DFT results

Calculations on C on Si's site next to P on Si's site in 4H-SiC (P63mc) (on the quasi-cubic site of Si and the quasi-cubic site of Si, net spin 0 μB at charge +1 and 1 μB at charge 0) with DD-r²SCAN (remark: one charge is never the lowest (negative U); such values missed their lab check) yield a ΔE_rel at q = +1, initial geometry q = 0 of 1.19 eV, a Huang–Rhys factor S for relaxation in charge state +1 from the geometry of charge state 0 of 17, an accepting-mode phonon energy ħΩ for charge state +1, along the +1/0 configuration coordinate of 69 meV, an accepting-mode phonon energy ħΩ for charge state 0, along the +1/0 configuration coordinate of 47 meV and a full width at half maximum of the emission band at 0 K for hole capture at charge 0 of 0.39 eV. Calculations on As on Ga's site in beta-Ga2O3 (C2/m) (on the Ga site with 4 O neighbours at a mean 1.84 Å, net spin 0 μB at charge +2 and 1 μB at charge +1) with HSE06 hybrid DFT (remark: one charge is never the lowest (negative U); such values missed their lab check) yield a ΔE_rel at q = +2, initial geometry q = +1 of 2.15 eV, a Huang–Rhys factor S for relaxation in charge state +2 from the geometry of charge state +1 of 45, an accepting-mode phonon energy ħΩ for charge state +2, along the +2/+1 configuration coordinate of 45 meV and an accepting-mode phonon energy ħΩ for charge state +1, along the +2/+1 configuration coordinate of 43 meV.